Simulation summary

## Co2Mn0.25Ta0.75Al [Fm-3m], random solid solution
r2SCAN meta-GGA results
mean sizes of spin moments in atomic spheres (Co): 1.04 μB
mean sizes of spin moments in atomic spheres (Ta): 0.13 μB
mean sizes of spin moments in atomic spheres (Mn): 3.40 μB

## IrO12Sc6 [R-3], (10-11) surface, outermost layer 2 O, subsurface Sc
r2SCAN meta-GGA results
outer atoms move out from slab middle (O): -0.06 Å

## CGeMn2 [P63/mmc], (0001) surface, outermost layer a half layer of Ge, subsurface Mn
r2SCAN meta-GGA results
surface energy: 1.87 J/m2

## monoclinic HfO2 [P21/c], Ba on Hf's site next to In on Hf's site
r2SCAN meta-GGA results
remark: the host may rearrange around Ba_Hf–In_Hf(0); the host may rearrange around Ba_Hf–In_Hf(-1)
transition level above valence band (0/-1): 0.24 eV

## GeSiTi2Zr2 [P4mm], (101) surface, outermost layer Ti, subsurface GeSi, Ti and Zr
r2SCAN meta-GGA results
work function: 3.53 eV

## AgAlCd2S4 [I-42m], (101) surface, outermost layer a half layer of Ag, subsurface S, from the bulk band edges
r2SCAN meta-GGA results
ionization energy: 6.19 eV

## orthorhombic lanthanum copper oxide, (001) surface, outermost layer a half layer of O, subsurface O
r2SCAN meta-GGA results
filled surface states above valence top: 0.13 eV
empty surface states below conduction bottom: 0.32 eV
tensile surface stress averaged over directions: 1.0 N/m

## Cu2HfTe3 [P21/m]
r2SCAN+rVV10 results
layer electron affinity: 4.20 eV
layer thickness between outermost nuclei: 3.78 Å
layer strain when freed: 0.0 %
layer spacing in the crystal: 6.89 Å
shortest contact between layers: 3.98 Å

## BeMgS2 [I-42d], point defect Fe_Mg
r2SCAN with HSE06 band edges results
remark: further charges may be stable
transition level above valence band (+1/0): 1.39 eV
transition level below conduction band (+1/0): 2.79 eV
transition level above valence band (0/-1): 3.52 eV
transition level below conduction band (0/-1): 0.66 eV

## ilmenite CdSnO3 [R-3], (0001) surface, ending in Cd over 3 O
r2SCAN meta-GGA results
tensile surface stress averaged over directions: -1.2 N/m

## pyrite-type GeN2, (210) surface, outermost layer a half layer of N, subsurface a half layer of Ge, a half layer of N and N, from the bulk band edges
r2SCAN meta-GGA results
electron affinity: 2.91 eV

## SrZnTi2O6 [C2/c], (010) surface, ending in Zn over 2 O and Sr, from the bulk band edges
HSE06 hybrid DFT results
electron affinity: 1.78 eV